First-principles data

[HSE06] interstitial O near the interface of amorphous HfO2 on amorphous InGaZn4O7, 3.1 Å into the amorphous InGaZn4O7 from interface 1, bonded to 1 Ga + 1 In + 2 Zn at charge 0, bonded to 1 Ga + 1 In + 2 Zn at charge -2 (remark: one site in one model; a metastable level; the glass itself may hold the carrier; includes a wider rearrangement of the stack; this method missed its lab check; includes rebonding): energy of the vertical -2 → -1 charge transition level measured from the valence band edge of amorphous InGaZn4O7 = 0.49 eV, E(q = -1, geometry of q = -2) − E(q = -1, relaxed geometry) = 1.15 eV, mass-weighted atomic displacement on charge capture or emission, ΔQ (-1/-2) = 7.1 amu^½ Å
[harmonic transition-state theory on RPBE//rev-vdW-DF2] the reaction NiF2* → NiF* + F* on Ni/Si-terminated NiSi(111) (remark: a bond is so stretched that an adsorbate may be little more than its pieces; the saddle has no imaginary mode on a rigid slab; the surface itself rearranges; the barrier may be too low, as DFT didn't follow the whole path): log10 of the reverse rate constant in s⁻¹ at 300 °C, per site at unit coverages = 0.9
[r2SCAN+rVV10] initially clean Si(100)-p(2×2) with buckled dimers after adsorption of 8.5 Cl atoms per nm², surface area of 1.18 nm² per cell (remark: a rebuilt layer, which a real surface needn't reach): q_Si from Bader analysis before modification, averaged over surface Si that will bond to 1 added Cl = -0.08 e, post-modification mean Bader charge of surface Si bound to 1 added Cl = 0.74 e, mean Si–Si back-bond length before modification, for back bonds that stay intact, surface Si bonded to 1 of the added Cl = 2.348 Å, avg. Si-Si back bond length, modified surface, intact bonds, surface Si with 1 added Cl = 2.401 Å
[rev-vdW-DF2] reaction 20 Mo(s) + Mo((CH3)3CN)2Cl2(g) → MoCl2(s) + 8 Mo2C(s) + 2 Mo2N(s) + 9 H2(g) (remark: this method missed its lab check, putting depositions too far uphill): reaction energy (electronic) = -3.67 eV, Gibbs reaction energy at 200 °C, all gases at 1 bar each = -10.05 eV, Gibbs reaction energy at 300 °C, all gases at 1 bar each = -10.92 eV, Gibbs reaction energy at 400 °C, all gases at 1 bar each = -11.83 eV
[r2SCAN+rVV10] amorphous SiO2 with 4.1 OH per nm², reaction O-H* + MoCl5 → O-MoCl4* + HCl at a full inhibitor layer of (3-aminopropyl)triethoxysilane (bound by APTES + H* → SiC7H18NO2* + C2H6O; 1.4 per nm²), 1.45 nm² cell (remark: an unconfirmed saddle; one patch of a glass that a learned potential made; the slab has a lower form): qB(reacting Mo, TS) from Bader charge analysis = 2.23 e, qB(reacting Cl, TS) from Bader charge analysis = -0.58 e
[r2SCAN+rVV10] gaseous benzotriazole, N atom (bonded to 2 N), single molecule in vacuum: shortest N–N bond = 1.29 Å, maximum bond distance r_max(N–N) = 1.36 Å
[RPBE] GaAs (F-43m), [210] tensile deformation with full transverse and shear relaxation (remark: the same calculation in r2SCAN missed its lab check): ideal tensile strength (ITS, first local maximum in true stress) = 11.6 GPa
[RPBE at r2SCAN's lattice] beta-Si3N4 (P63/m), N-site C adjacent to Si-site B, charge +1, C1 symmetry, local vibrational mode: the highest of 3 (remark: may lie within the host's longitudinal optical band): vibrational frequency in the harmonic approximation = 1161 cm^-1
[r2SCAN] one F atom replacing one O atom in amorphous In-Zn oxide (In:Zn atomic ratio 1:3), on a fourfold-coordinated O site with Zn (1.95, 1.98, 2.01 Å) and In (2.22 Å) neighbors in the pristine host (remark: a learned potential made the glass; not checked against measurements; one site in one model): O-vacancy filling reaction energy vs. ½F2 (q_empty = 0, q_filled = +1, EF at CBM, favorable below zero) = -4.79 eV, O-vacancy filling reaction energy vs. ½F2 (q_empty = +2, q_filled = +1, EF at CBM, favorable below zero) = -5.25 eV
[RPBE] CoSi (P213), S in an interstitial position (remark: not checked against measurements; a host atom left its site as it relaxed; may not be converged with the cell's size): formation energy above that of the most favorable S site, at the Co-rich extreme where the formation energy of a native defect falls to zero = 5.39 eV, formation energy above that of the most favorable S site, at the Si-rich extreme where the formation energy of a native defect falls to zero = 3.67 eV, relative formation energy of S (most stable site = 0) at chemical potentials midway between the two limits = 4.53 eV
[r2SCAN on r2SCAN+rVV10 geometries] (0001)-oriented α-Al2O3 with its surface hydroxylated to 15.3 bridging OH per nm², reacted HBr (split into Br (with no bond to the surface) and H (on O)), adsorption density 0.73 nm⁻² (remark: other products may be lower): vacuum level (VL) shift due to the adsorbate, referenced to the adsorbate-free surface = 1.23 eV
[rev-vdW-DF2] an adlayer of N(CH3)3 on Ru(0001), 1.02 nm² cell: Φ at 1.0 adsorbates per nm² = 4.12 eV, Bader net charge per adsorbed species (mean) at 1.0/nm² = 0.08 e, Φ at 2.0 adsorbates per nm² = 3.41 eV, Bader net charge per adsorbed species (mean) at 2.0/nm² = 0.03 e, Φ at 2.9 adsorbates per nm² = 2.95 eV, Bader net charge per adsorbed species (mean) at 2.9/nm² = 0.00 e
[ωB97M-V//ωB97X-D3(BJ)] gaseous [AlH3]2, name: aluminium trihydride dimer (remark: not checked against measurements): AEA (anion rearranges) = 0.33 eV, vertical electron detachment energy of the rearranged anion = 2.18 eV
[r2SCAN on r2SCAN+rVV10 geometries] substitutional Ca on the Al site at the 180° domain wall lying in the (10-10) plane of wurtzite AlN, IDB* boundary (zigzag), defect carrying charge -1, sheet density of one defect per 93 Å², wall translated with a flat profile (remark: not checked against measurements; uncorrected for its images' field, which can attract the wall): domain-wall step barrier through the defect, easier direction = 3.221 eV, migration barrier for the domain-wall step through the defect, harder direction = 3.528 eV, largest overall uphill energy for the domain wall to get past the defect, easier of the two directions = 3.414 eV, overall barrier to wall passage through the defect, higher-barrier direction = 3.528 eV
[optB88-vdW//rev-vdW-DF2] the reaction CCHCCHC* → CCHC* + CHC* on Si-terminated TiSi(210) (axes b < c < a) (remark: not checked against measurements): ΔrE for separately adsorbed species = 0.41 eV
[r2SCAN] GeTe (R3m), (11-20) surface plane, polar rhombohedral structure, 16.8 Å slab, relaxed in the 1×1 cell, cut between atomic planes 2.09 Å apart, with Ge and Te outermost on both sides (remark: may be a surface state): E_vac − E_HOMO = 4.96 eV
[harmonic transition-state theory on RPBE//rev-vdW-DF2] decomposition of surface-bound AlF2 to surface-bound AlF and fluorine adatom on Mo(110): decadic logarithm of the forward rate coefficient in s⁻¹ at 200 °C = 6.9, decadic logarithm of the forward rate coefficient in s⁻¹ at 300 °C = 7.9, decadic logarithm of the forward rate coefficient in s⁻¹ at 400 °C = 8.7, log10 of the reverse rate constant in s⁻¹ at 300 °C, per site at unit coverages = 9.9
[HSE06 on r2SCAN geometries] In-Ga-Zn oxide (amorphous, 5:1:6 metal atomic ratio), O atom (bonded to 2 In and 2 Zn at 1.97 to 2.18 Å), non-defective cell, melt-quench realization 2 (remark: such values missed their lab check; a learned potential made the glass): C_Q(¹⁷O) = -1.65 MHz
[PBEsol] ZB AlN containing hafnium dopants on 18.8% of cation sites and compensating cation vacancies at a site fraction of 6.25%, cell and ions relaxed to zero stress, single Al36Hf9N48 SQS cell (remark: not checked against measurements): lattice parameter a = 4.463 Å
[BEEF-vdW on rev-vdW-DF2 geometries] bare monoclinic HfO2(-111), ordered monolayer of the carboxylic acid C11H5F17O2 (R-COOH → RCOO* + H*, R = 1H,1H,2H,2H-perfluorodecyl, H* on a surface anion), 2.29 molecules per nm², 1 per cell (remark: this kind of calculation missed its lab check; such changes were mostly too negative): coating-induced vacuum level shift without band bending = -1.44 eV
[ωB97M-V//ωB97X-D3(BJ)] gas-phase reaction Zr(O)H2⁻ → ZrH2⁻ + O (remark: not checked against measurements): dissociation energy at 0 K = 8.46 eV
[ωB97M-V/SMD//B3LYP-D4] third transition state in the aqueous cleavage of the Si-O bond of Si(OH)2-O in the ring Si(OH)2O(SiH2O) (a cluster model of strained SiO2) by H3PO4, 3 further explicit waters, etchant at 1 mol/L, associative path; at this point: Si-O breaks and 2 H transfers: Wiberg bond index (WBI) for the Si-O bond to the departing group = 0.48, IAO-derived charge of the silicon center = 1.87 e, net atomic charge of the leaving O from IAO population analysis = -1.04 e
[PBEsol] hexagonal La2O3, interstitial Ar (Ar_{i}) diffusion, path: the lowest for long-range travel within one plane, charge 0 (remark: not checked against measurements): E_mig = 1.01 eV
[LDA on rescaled PBEsol geometries] Co (P63/mmc), close-packed step edges (alternating A/B) on the (0001) face, unreconstructed monolayer-high steps modeled by a (01-18) vicinal slab with 8.5 Å terraces, mean value for the two steps that alternate (remark: such dipoles came out smaller than the few measured ones): step dipole moment per repeat unit (positive when it reduces the work function) = 0.178 D
[rev-vdW-DF2] Cl-on-S substitutional defect in suspended monolayer 2H-MoS2 subjected to 2% equibiaxial tension (remark: a carrier spreads over the cell; such values missed their lab check): ε(+1/0) − Ev = 0.88 eV, Ec − ε(+1/0) = 0.43 eV, defect level ε(+1/0) with respect to the vacuum level = -5.18 eV
[a collision-limit estimate on r2SCAN-D4//PBE0-D3(BJ)] gas-phase reaction [ScH3]2 → 2 ScH3 (remark: not checked against measurements): log10 of the upper-bound first-order rate constant (s⁻¹) in the high-pressure limit at 200 °C = -12.1, log10 of the upper-bound first-order rate constant (s⁻¹) in the high-pressure limit at 300 °C = -6.6, log10 of the upper-bound first-order rate constant (s⁻¹) in the high-pressure limit at 400 °C = -2.8
[r2SCAN] ZnTe (F-43m), intrinsic SF on (111), ε⊥ = +3% (tension positive), energies as enthalpies at the resulting constant normal stress: normal displacement across the fault (positive for expansion) = 0.025 Å, potential energy offset for electrons across the fault, cation-face side minus anion-face side = -0.013 eV
[HSE06] CaF2 (Fm-3m), interstitial F, in its lowest form at each charge (remark: not checked against measurements): isotropic elastic dipole in charge state -1 with the Fermi level at the VBM (positive for lattice expansion) = 4.8 eV
[PBEsol ΔSCF on r2SCAN geometries] HfZrO4 (Pc), Al on Zr's site next to Si on Hf's site, polar orthorhombic phase, Hf and Zr in alternate (001) planes, charge -1, atom: Si with 5 O at 1.72 to 1.87 Å, part of the defect (remark: such values missed their lab check; the frozen core may make Si's shifts 10 to 20% too large): ΔEB(Si 2p) relative to Si_Hf (q = 0) = -0.22 eV
[ωB97M-V/SMD//B3LYP-D4] aqueous-phase Si–O bond scission by HF + H3O⁺ in the SiO2 model cluster SiF3-OSi(OH)2F, associative reaction path, 1 M etchant as a preformed complex, 3 added explicit waters (remark: this method missed its lab check): Gibbs free energy of the reactant complex relative to the separated reactants at 25 °C = 23.7 kJ mol⁻¹, Gibbs free energy of the first transition state (Si-F bond formation and H transfer) relative to the separated reactants at 25 °C = 41.1 kJ mol⁻¹, ΔG of the first intermediate (adduct) vs. separated reactants at 25 °C = 16.6 kJ mol⁻¹, Gibbs free energy change ΔG on going from the separated reactants to the second TS (Si–O bond formation) at 25 °C = 40.6 kJ mol⁻¹, Gibbs free energy of the second intermediate (adduct) relative to the separated reactants at 25 °C = 31.7 kJ mol⁻¹, Gibbs free energy of the third intermediate (adduct) relative to the separated reactants at 25 °C = 24.6 kJ mol⁻¹
[ωB97M-V//r2SCAN+rVV10] XeF2 adsorbed on fluorinated β-Ga2O3(010), with 2.9 terminal F and 8.7 bridging F per nm², coverage 0.73 per nm², intact (remark: not checked against measurements; the surface is metastable, as it has a lower form): Ead (negative values indicate attraction to the surface) = -1.29 eV
[r2SCAN+rVV10] monoclinic (P21/c) Hf0.5Zr0.5O2 with La on 12.5% of the cation sites and Ta on 12.5% of the cation sites, stress-free, one quasi-random Hf12Zr12La4Ta4O64 cell (remark: not checked against measurements): Hill bulk modulus, BH = 137 GPa, VRH shear modulus = 84 GPa